{"formula": "rhombohedral N8 Sc3 Zr5", "sg": "R-3m", "case": "P interstitial", "xc": "DFT-r2SCAN", "remark": "with one N atom pushed out of its site", "interstitial phosphorus binding energy [eV]": -5.50, "ΔV on adding one P atom [Å³]": 21.6}
{"formula": "trigonal C2 N1 Zr3", "sg": "P-3m1", "case": "P interstitial", "xc": "DFT-r2SCAN", "remark": "with one N atom pushed out of its site", "interstitial phosphorus binding energy [eV]": -5.24, "ΔV on adding one P atom [Å³]": 20.9}
{"formula": "tetragonal Cu2 Ti3", "sg": "I4/mmm", "case": "P interstitial", "xc": "DFT-r2SCAN", "interstitial phosphorus binding energy [eV]": 1.83, "ΔV on adding one P atom [Å³]": 19.8, "Δμ_tot of the cell upon incorporation of a single P atom [μB]": 0.02}
{"formula": "monoclinic hafnium zirconate", "sg": "P21/c", "case": "P interstitial", "xc": "DFT-r2SCAN", "remark": "with the framework broken", "interstitial phosphorus binding energy [eV]": -5.40}